DFT results

Formula  Symmetry  System  Functional  Remark  Result
MnFe3Ga4  P4/mmm  on the lattice of MnFe3Al4  HSE06 hybrid DFT  -  DOS within ~0.2 eV of E_F 0.308 states/eV per atom; DOS spin polarization near E_F -45.33 %; highest spin magnetic moment among all atomic sites 3.812 Bohr magnetons
EuCu2Si2  I4/mmm  at 8 GPa  rMS-RPBEl  -  DOS within ~0.2 eV of E_F 1.147 states/eV per atom; DOS spin polarization near E_F 75.10 %; highest spin magnetic moment among all atomic sites 6.406 Bohr magnetons
V2Fe3Pt3  Pmmm  -  MGGAC  doubtful  DOS within ~0.2 eV of E_F 0.501 states/eV per atom; DOS spin polarization near E_F -76.10 %; highest spin magnetic moment among all atomic sites 3.089 Bohr magnetons
monoclinic WPtS2Se2  Cm, #8  -  BEEF-vdW  -  DOS within ~0.2 eV of E_F 0.514 states/eV per atom
tetragonal CoPt3  P4/nmm, #129  -  r²SCAN+rVV10  -  DOS within ~0.2 eV of E_F 1.227 states/eV per atom; DOS spin polarization near E_F -31.34 %
Sr6AlInO2  Fm-3m  -0.75% biaxial strain in the (001) plane  DFT (PBEsol)  -  DOS within ~0.2 eV of E_F 0.972 states/eV per atom; ΔE vs. the undeformed cell 0.389 meV/atom; direction-averaged in-plane stress σ_ip (positive for tension) -0.330 GPa
tetragonal V3Ru2  P4/mmm, #123  -  AM05  -  DOS within ~0.2 eV of E_F 1.121 states/eV per atom
cubic Au3PS4  P-43m, #215  -  r2SCAN meta-GGA  -  DOS within ~0.2 eV of E_F 0.089 states/eV per atom